Calculated properties

HSE06+D3 predicts that Ag₃InGa₂Te₆ (I4̄, no. 82) has a V/N of 30 Å^3/atom.

r2SCAN+rVV10 predicts that Hf5Ge3 (P63/mcm) has a V/N of 19 Å^3/atom.